Simulation summary

Calculations on B on Si's site next to Zr on Si's site in α-quartz SiO2 (space group P3221) with HSE (remark: the host may rearrange around B_Si–Zr_Si(+1)) yield a pair binding energy (Fermi level at the valence band maximum, > 0 is attractive) of 0.58 eV.